Compound; Space group; Functional; CBM effective mass [m0]
I5PtRhS; No. 2; r²SCAN+rVV10; 1.30
S3SeSnSr3; No. 8; r2SCAN; 0.23